Calculated properties

HSE06 on r²SCAN geometries gives an O atom (bonded to 1 In, 1 Ga and 1 Zn at 1.82 to 2.11 Å) in amorphous InGaZnO4 (a-InGaZnO4) (defect-free, quenched sample 4) (remark: such values missed their lab check; a learned potential made the glass) a quadrupole coupling C_Q of ¹⁷O of 5.79 MHz.